LDA run on ZrVC [R3m], on the lattice of ZrTiC finished: calculated band gap = 0.0 eV
PBEsol run on AgAlS2 [P3m1], +0.75% uniaxial strain along [0001] finished: average transverse strain = -0.228 %